Simulation summary

Compound  Symmetry  Theory  Photon energy at which the direct absorption coefficient reaches 1 μm⁻¹ [eV]  Calculated absorption onset energy minus bandgap [eV]  Photon energy at which the direct absorption coefficient reaches 10 μm⁻¹ [eV]  α$_{direct}$ at λ = 589 nm [per μm]  Ideal PCE at 0.5 μm absorber thickness (direct transitions only) [%]
chalcopyrite magnesium silicon nitride  I$\bar{4}$2d  r2SCAN shifted to the HSE06 gap  5.78  1.03  5.98  0.00  0.0